Hg8 S3 Se6 Te3 Zn4 (Cm, #8) was studied in DFT (r2SCAN), where its mass density equals 7.055 g cm⁻³, its ⟨dNN⟩ equals 2.542 Å, its lattice parameter along the a axis equals 42.97 Å, its b lattice parameter equals 4.270 Å, its lattice constant c equals 7.334 Å and its conventional unit cell angle β equals 99.53 degrees.
Within DFT (r2SCAN), Al2 N5 Y3 (Immm, #71) is found to have a mass density of 5.214 g cm⁻³, a ⟨dNN⟩ of 2.214 Å, a lattice parameter along the a axis of 3.232 Å, a b lattice parameter of 4.738 Å, a lattice constant c of 16.25 Å and a mean interatomic distance between aluminum and its 6 nearest neighbouring atoms of 2.259 Å.
Within r2SCAN+D3(BJ), Cl2 Hf1 Te2 (C2/m, #12) is found to have a mass density of 6.108 g cm⁻³, a ⟨dNN⟩ of 2.606 Å, a lattice parameter along the a axis of 6.590 Å, a b lattice parameter of 12.74 Å, a lattice constant c of 7.259 Å and a conventional unit cell angle β of 115.8 degrees.
Within hybrid DFT (HSE06), In3GaAl4As8 (Pm) is found to have a mass density of 4.687 g cm⁻³, a ⟨dNN⟩ of 2.485 Å, a lattice parameter along the a axis of 7.154 Å, a b lattice parameter of 4.123 Å, a lattice constant c of 13.68 Å and a conventional unit cell angle β of 100.1 degrees.
Ag6 Pt2 Ta1 (Immm, #71) was studied in DFT-PBEsol, where its mass density equals 13.74 g cm⁻³, its ⟨dNN⟩ equals 2.674 Å, its lattice parameter along the a axis equals 4.192 Å, its b lattice parameter equals 8.219 Å, its lattice constant c equals 8.549 Å and its mean interatomic distance between platinum and its 12 nearest neighbouring atoms equals 2.861 Å.
Within hybrid DFT (HSE06), Ca1 S1 Se3 Sr5 Te2 (Cm, #8) is found to have a mass density of 4.360 g cm⁻³, a ⟨dNN⟩ of 3.081 Å, a lattice parameter along the a axis of 19.49 Å, a b lattice parameter of 4.477 Å, a lattice constant c of 8.992 Å and a conventional unit cell angle β of 103.3 degrees.
Co3 Ge1 Si2 (P3̄m1, #164) was studied in DFT (r2SCAN), where its mass density equals 7.620 g cm⁻³, its ⟨dNN⟩ equals 2.393 Å, its lattice parameter along the a axis equals 3.962 Å, its lattice constant c equals 4.898 Å, its mean interatomic distance between silicon and its 8 nearest neighbouring atoms equals 2.430 Å and its mean interatomic distance between germanium and its 8 nearest neighbouring atoms equals 2.443 Å.
TaWAs2 (Amm2) was studied in DFT (r2SCAN), where its mass density equals 12.98 g cm⁻³, its ⟨dNN⟩ equals 2.600 Å, its lattice parameter along the a axis equals 12.82 Å, its b lattice parameter equals 3.362 Å, its lattice constant c equals 9.160 Å and its mean interatomic distance between tungsten and its 5 nearest neighbouring atoms equals 2.621 Å.